First-principles data

Compound, Symmetry, System, Functional, Remark, Magnetic moment [μB per atom]
MnTiPb₂O₆, No. 123, -, DFT-r2SCAN, -, 0.30
TaFeO₂Te₂, No. 10, -, LAK, -, 0.00
MoLa₂N₂O₂, No. 187, at 20 GPa, revPBE, doubtful, 0.16
Ru₃PrB₂, No. 191, -, LAK, -, 0.30
NiCo₂Fe, No. 65, -, DFT-PBEsol, -, 1.65
V₂LiOF₇, No. 8, -, PBE+U, -, 0.18
CoRh, No. 164, -, DFT-PBE, -, 0.97
CoLiCs₂F₆, No. 166, -, DFT-PBEsol, -, 0.40